First-principles data

r2SCAN shifted to the HSE06 gap predicts that Ba3P2Se4O4 (P-1) has a calculated blueshift of the absorption onset from the bandgap of 0.31 eV, a threshold energy for direct absorption of 10 per micrometer of 3.45 eV, a linear absorption coefficient (direct transitions, 589 nm) of 0.00 per μm and a photovoltaic efficiency limit of a 0.5 μm film from direct optical transitions of 8.6 %. r2SCAN+rVV10 shifted to the HSE06 gap predicts that Rb2YNpTe4 (P2/m) has a calculated blueshift of the absorption onset from the bandgap of 0.10 eV, a threshold energy for direct absorption of 10 per micrometer of 2.41 eV, a linear absorption coefficient (direct transitions, 589 nm) of 2.6 per μm and a photovoltaic efficiency limit of a 0.5 μm film from direct optical transitions of 23.0 %.